Simulation summary

[HSE06] La3In4Ge2 (space group C2/m), -3% biaxial strain in the (001) plane: calculated band-gap energy = 0.0 eV
[PET-OMat-S (machine-learned potential)] LiSr2AgP2 (space group Pmmn, No. 59): ΔE relative to the P-6m2 configuration = -1.065 meV atom⁻¹
[HSE12s] Ni (space group R-3m): magnetic moment per atom = 1.0 μ_B/atom; vs experimental value: Ni (fcc, Fm-3m): saturation moment per atom 0.6 μB
[rSCAN] FeIr2Ge (space group Fm-3m, No. 225): magnetic moment per atom = 1.2 μ_B/atom
[PET-OMAD-S+D3(BJ) (machine-learned potential)] GaSc2N3 (space group Cmcm), -3% biaxial strain in the (100) plane: volume = 12 Å3/atom
[r2SCAN+rVV10] W2TiMoS8 (space group P3m1), +1.6% biaxial strain in the (0001) plane: a = 3.260 Å, length of lattice vector c = 24.55 Å, D_calc = 5.643 g/cm³, mean nearest-neighbour distance = 2.424 Å, distance from tungsten to the closest atom in its first coordination shell = 2.428 Å, maximum distance from W to its first-shell neighbors = 2.428 Å
[SCAN+rVV10] CuCoBr2I2 (space group P1, No. 1): average DOS within approximately ±0.4 eV of the Fermi level = 0.857 states/eV per atom, spin polarization P close to the Fermi level = -16.15 %, largest single-site spin moment (m_max) = 2.522 Bohr magnetons
[HSE06] Cs2TlRhCl6 (space group Fm-3m, No. 225): ν_VRH = 0.300, speed of sound (longitudinal, polycrystalline) = 2.787 km s⁻¹, speed of sound (shear waves, polycrystal) = 1.489 km s⁻¹, Debye temperature (elastic) = 157.4 K
[HSE06+D3] CH4N2Se (space group P21212, No. 18), 2 GPa: a = 3.815 Å, b = 7.802 Å, length of lattice vector c = 5.589 Å, D_calc = 2.456 g/cm³, mean nearest-neighbour distance = 1.157 Å, distance from hydrogen to the closest atom in its first coordination shell = 1.014 Å
[HSE06] Ga2Al4N3P3 (space group Cm, No. 8), (100) plane strained biaxially by +2%, remaining dimensions unchanged: calculated band-gap energy = 1.1 eV
[r2SCAN] Ba2OPo (space group P4/nmm): hole conductivity effective mass (directional harmonic mean) = 0.637 mₑ, Voigt–Reuss–Hill shear modulus = 17.01 GPa, Young's modulus E in the Hill approximation = 44.17 GPa, single-crystal elastic constant C11 = 61.71 GPa, single-crystal elastic constant C12 = 43.76 GPa
[r2SCAN] Cs2FeBrF6 (space group I4/mmm), spins alternating (101) planes (remark: doubtful: the cells may differ in a second way, such as a distortion that only some of them made, so their differences needn't come from the stated change): volume = 20 Å3/atom
[HSE06] Cu8SF6 (space group R-3): calculated band-gap energy = 1.1 eV
[HSE06] Ru6Al5P (space group Immm, No. 71): volume = 13 Å3/atom
[HSE06] Y2Ir6B (space group Fm-3m, No. 225), -2% equibiaxial strain in (001): volume = 15 Å3/atom
[HSE06] Sn3Se4 (space group C2/m), -3% biaxial strain in the (001) plane, other dimensions held: calculated band-gap energy = 0.0 eV
[r2SCAN] HfMnCoPt (space group Pmmm, No. 47), (001) plane strained biaxially by +1%, remaining dimensions unchanged: average DOS within approximately ±0.2 eV of the Fermi level = 0.441 states/eV per atom, mean carrier speed at the Fermi energy = 4.149 10⁵ m/s, spin polarization P close to the Fermi level = -63.53 %, largest single-site spin moment (m_max) = 3.629 Bohr magnetons
[r2SCAN] TaNbVWTe8 (space group Cm), +4.5% biaxial strain in the (100) plane: magnetic moment per atom = 0.2 μ_B/atom
[EAM (force field)] Zr2TiCo3Cu6 (space group Fmmm, No. 69), -0.8% equibiaxial strain in (001) (remark: doubtful: it relaxed to a cell whose proportions differ from the given one's by over 8%): volume = 13 Å3/atom
[HSE06] BaBi2Sc2O7 (space group R32, No. 155): calculated minimum direct band gap = 5.021 eV
[TPSS] Fe4CoRh (space group F-43m, No. 216): magnetic moment per atom = 1.9 μ_B/atom
[HSE06] ScZr4TiSi4 (space group P4/m, No. 83): incompressibility = 140 GPa
[vdW-DF-C09] CoNiSi (space group Pnma, No. 62), 15 GPa: average DOS within approximately ±0.4 eV of the Fermi level = 0.733 states/eV per atom
[PBEsol] AgAuIn2Te4 (space group I-4, No. 82): volume = 33 Å3/atom